Computed values

HSE06 + spin-orbit coupling predicts that a ZnCdSe (Zn content 43.75%)/HgZnSe (Hg content 68.75%) heterostructure, (001) orientation, at the in-plane lattice constant of InP has a conduction-band offset (Hg₀.₆₈₇₅Zn₀.₃₁₂₅Se minus Zn₀.₄₃₇₅Cd₀.₅₆₂₅Se) of -0.912 eV, a valence-band offset (Zn₀.₄₃₇₅Cd₀.₅₆₂₅Se minus Hg₀.₆₈₇₅Zn₀.₃₁₂₅Se) of -0.420 eV, a theoretical Eg(Zn₀.₄₃₇₅Cd₀.₅₆₂₅Se) of 1.68 eV and a theoretical Eg(Hg₀.₆₈₇₅Zn₀.₃₁₂₅Se) of 0.352 eV.